First-principles data

La2MgRh4P3 (P-4m2) | r2SCAN meta-GGA | mean Bader charge (La): 1.55 e | mean Bader charge (Mg): 1.56 e | mean Bader charge (Rh): -0.68 e | mean Bader charge (P): -0.65 e
La(SeO3)2 (C2/c) | r2SCAN meta-GGA | mean Bader charge (La): 2.32 e | mean Bader charge (Se): 2.20 e | mean Bader charge (O): -1.12 e
C16H10FNOS (P-1) | r2SCAN+rVV10 | mean Bader charge (C): 0.11 e | mean Bader charge (H): 0.09 e | mean Bader charge (O): -1.17 e | mean Bader charge (N): -1.26 e | mean Bader charge (S): 0.58 e | mean Bader charge (F): -0.70 e
HfTiPd4Al2 (P-6m2) | r2SCAN meta-GGA | mean Bader charge (Hf): 1.84 e | mean Bader charge (Ti): 1.53 e | mean Bader charge (Pd): -1.71 e | mean Bader charge (Al): 1.72 e
MgTi6Pd12 (R-3) | r2SCAN meta-GGA | mean Bader charge (Mg): 1.61 e | mean Bader charge (Ti): 1.37 e | mean Bader charge (Pd): -0.82 e
Ba5P5I3 (C2/m) | r2SCAN+rVV10 | mean Bader charge (Ba): 1.40 e | mean Bader charge (P): -0.93 e | mean Bader charge (I): -0.78 e
RbAg2Zn2Br7 (R32) | r2SCAN+rVV10 | mean Bader charge (Rb): 0.87 e | mean Bader charge (Ag): 0.49 e | mean Bader charge (Zn): 1.04 e | mean Bader charge (Br): -0.56 e
La6TcI10 (P-1) | r2SCAN+rVV10 | mean Bader charge (La): 1.51 e | mean Bader charge (Tc): -2.21 e | mean Bader charge (I): -0.69 e
Dy2CuB8O16 (P21/c) | r2SCAN+U | mean Bader charge (Dy): 2.32 e | mean Bader charge (Cu): 1.30 e | mean Bader charge (B): 2.44 e | mean Bader charge (O): -1.59 e
SrScIn2 (P4/mmm) | r2SCAN meta-GGA | mean Bader charge (Sr): 1.20 e | mean Bader charge (Sc): 1.27 e | mean Bader charge (In): -1.24 e
Nb6PdSn (Cmmm) | r2SCAN meta-GGA | mean Bader charge (Nb): 0.38 e | mean Bader charge (Pd): -1.33 e | mean Bader charge (Sn): -0.96 e
thallous oxalate (P21/c) | r2SCAN meta-GGA | mean Bader charge (Tl): 0.80 e | mean Bader charge (C): 1.73 e | mean Bader charge (O): -1.27 e
Li2CoP4O12 (C2/c) | r2SCAN+U | mean Bader charge (Li): 0.93 e | mean Bader charge (Co): 1.50 e | mean Bader charge (P): 3.89 e | mean Bader charge (O): -1.58 e
Ca3SiN3H (C2/c) | r2SCAN meta-GGA | mean Bader charge (Ca): 1.47 e | mean Bader charge (Si): 3.13 e | mean Bader charge (N): -2.25 e | mean Bader charge (H): -0.79 e
SrCe2Se4 (I-42d) | r2SCAN+rVV10 | mean Bader charge (Sr): 1.49 e | mean Bader charge (Ce): 1.80 e | mean Bader charge (Se): -1.27 e
SrAgIn3 (I4mm) | r2SCAN meta-GGA | mean Bader charge (Sr): 1.41 e | mean Bader charge (Ag): -0.75 e | mean Bader charge (In): -0.22 e
Mg2Ni2Zn (P4/mbm) | r2SCAN meta-GGA | mean Bader charge (Mg): 1.55 e | mean Bader charge (Ni): -1.34 e | mean Bader charge (Zn): -0.41 e
LaCoIn2Te (P4/mmm) | r2SCAN+rVV10 | mean Bader charge (La): 1.36 e | mean Bader charge (Co): -0.81 e | mean Bader charge (In): 0.26 e | mean Bader charge (Te): -1.08 e
Y3Cu (Immm) | r2SCAN meta-GGA | mean Bader charge (Cu): -2.14 e
Rb6I3BrCl2 (C2/m) | r2SCAN+rVV10 | mean Bader charge (Rb): 0.83 e | mean Bader charge (I): -0.81 e | mean Bader charge (Br): -0.84 e | mean Bader charge (Cl): -0.86 e
Gd2C3 (I-43d) | r2SCAN meta-GGA | mean Bader charge (Gd): 1.59 e | mean Bader charge (C): -1.06 e
PbLa2Br2 (R-3m) | r2SCAN+rVV10 | mean Bader charge (Pb): -1.79 e | mean Bader charge (La): 1.66 e | mean Bader charge (Br): -0.76 e
Pt9In2Sb (P4/mmm) | r2SCAN meta-GGA | mean Bader charge (Pt): -0.37 e | mean Bader charge (In): 1.14 e | mean Bader charge (Sb): 1.10 e
Y4Mg (I4/mmm) | r2SCAN meta-GGA | mean Bader charge (Mg): -0.95 e